DFT results

monoclinic Ag2 Au5 Mg1 (C2/m) | OFR2 | mean density of states in a window of roughly ±0.4 eV centred on EF: 0.285 states/eV per atom
rhombohedral Au2 Mg4 Sn1 (R-3m), neutral vacant Mg site (11-fold site), 28-site supercell | r²SCAN | mean density of states in a window of roughly ±0.4 eV centred on EF: 0.335 states/eV per atom
cubic La1 Po4 Y3 (Pm-3m), Bi at the Po position (next to 2 La and 4 Y), 1/16 substitution | r²SCAN | mean density of states in a window of roughly ±0.4 eV centred on EF: 0.697 states/eV per atom
D03 Fe3Ge, Ga at the Fe position (next to 8 Fe), 1/24 substitution | r²SCAN | mean density of states in a window of roughly ±0.4 eV centred on EF: 0.734 states/eV per atom | spin polarization ratio near the Fermi energy: -50.22 % | net spin magnetic moment per cell: 54.97 Bohr magnetons | maximum site-projected spin moment: 2.778 Bohr magnetons
monoclinic Au4 Cu2 Sr3 (C2/m), neutral vacant Cu site, 27-site supercell | r²SCAN | mean density of states in a window of roughly ±0.4 eV centred on EF: 0.374 states/eV per atom
orthorhombic ordered Sn0.5Si1.5GeC (Fmm2), neutral native Si interstitial, 32-site supercell | EV93 (remark: doubtful: the cells may differ in a second way, such as a distortion that only some of them made, so their differences needn't come from the stated change) | mean density of states in a window of roughly ±0.4 eV centred on EF: 0.194 states/eV per atom
hexagonal Au3 Mg1 Pd3 (P6_3/m) | r²SCAN+D3(BJ)-ATM | mean density of states in a window of roughly ±0.4 eV centred on EF: 0.294 states/eV per atom
orthorhombic Al3 Cu1 Rh4 (Pmmm), Pt at the Rh position (next to 8 Al and 6 Rh), 1/16 substitution | HISS | mean density of states in a window of roughly ±0.4 eV centred on EF: 0.228 states/eV per atom
monoclinic Be12 Ti1 (C2/m), neutral vacant Be site (12-fold site), 26-site supercell | r²SCAN | mean density of states in a window of roughly ±0.4 eV centred on EF: 0.210 states/eV per atom
hexagonal Ga2 Hf6 Pd1 (P-62m), neutral vacant Ga site, 27-site supercell | PBEsol | mean density of states in a window of roughly ±0.4 eV centred on EF: 0.937 states/eV per atom
monoclinic Al5 Mg7 Sr1 (Cm), neutral Mg antisite on the Al site (12-fold site), 26-site supercell | PBEsol | mean density of states in a window of roughly ±0.4 eV centred on EF: 0.393 states/eV per atom
BaAuAl6 (P4/mmm), neutral Au-on-Al antisite (5-fold site), 32-atom cell | WC | mean density of states in a window of roughly ±0.4 eV centred on EF: 0.273 states/eV per atom
trigonal Co1 Ge1 Mn1 (P31m), neutral vacant Ge site (next to 3 Co and 6 Mn), 27-site supercell | HSE06 | mean density of states in a window of roughly ±0.4 eV centred on EF: 0.165 states/eV per atom | spin polarization ratio near the Fermi energy: 41.04 % | net spin magnetic moment per cell: 44 Bohr magnetons | maximum site-projected spin moment: 3.908 Bohr magnetons
MgZnRhO4 (Imma), Al substituting for Zn, 1 in 4 | r²SCAN | mean density of states in a window of roughly ±0.4 eV centred on EF: 0.363 states/eV per atom | spin polarization ratio near the Fermi energy: -58.44 % | net spin magnetic moment per cell: 2.989 Bohr magnetons | maximum site-projected spin moment: 0.420 Bohr magnetons
triclinic Mg1 Ni1 Zn11 (P-1) | PBEsol (remark: doubtful: the k-mesh, or the interpolation on it, may be too coarse) | mean density of states in a window of roughly ±0.4 eV centred on EF: 0.293 states/eV per atom
rhombohedral Mo5 Ta3 (R3m) | LDA | mean density of states in a window of roughly ±0.4 eV centred on EF: 0.581 states/eV per atom
monoclinic ordered Mg0.75Zn0.25Cu2 (Cm), neutral vacant Cu site (site 2 of 6), 36-site supercell | HISS | mean density of states in a window of roughly ±0.4 eV centred on EF: 0.255 states/eV per atom
Zr2TiVC4 (R3m) | HSE06 | mean density of states in a window of roughly ±0.4 eV centred on EF: 0.210 states/eV per atom
rhombohedral Hf2 N4 Nb1 Zr1 (R-3m), Pb at the Zr position, 1/4 substitution | HSE06 | mean density of states in a window of roughly ±0.4 eV centred on EF: 0.256 states/eV per atom
EuMg2Sb2 (P-3m1), As substituting for Sb, 16.7% As | SCAN+rVV10 | mean density of states in a window of roughly ±0.4 eV centred on EF: 1.241 states/eV per atom | spin polarization ratio near the Fermi energy: 99.23 % | net spin magnetic moment per cell: 21 Bohr magnetons | maximum site-projected spin moment: 6.652 Bohr magnetons
cubic Ba1 S3 Sn1 (Pm-3m) | SCAN | mean density of states in a window of roughly ±0.4 eV centred on EF: 0.401 states/eV per atom
gamma′-TaCo3, Fe at the Ta position, 1/8 substitution | v2-sregTM | mean density of states in a window of roughly ±0.4 eV centred on EF: 0.914 states/eV per atom | spin polarization ratio near the Fermi energy: -42.65 % | net spin magnetic moment per cell: 20.53 Bohr magnetons | maximum site-projected spin moment: 2.850 Bohr magnetons
trigonal Al3 Pt2 (P-3m1), Mo at the Pt position, 1/18 substitution | r²SCAN | mean density of states in a window of roughly ±0.4 eV centred on EF: 0.266 states/eV per atom
orthorhombic Mo6 V1 W5 (Immm), Pb at the Mo position (next to 2 V and 6 W), 1/12 substitution | rMS-RPBEl | mean density of states in a window of roughly ±0.4 eV centred on EF: 0.549 states/eV per atom